DFT results

Crystal & Space group & System & Theory & DOS within ~0.2 eV of E$_F$ [states/eV per atom] & E(ε) − E(0) [meV/atom] & σ (uniaxial, tension positive) [GPa] \\
\hline
TiCoPtAl & Pmma, #51 & +1.5% uniaxial deformation along [010] & PBEsol & 0.701 & 1.193 & 1.584 \\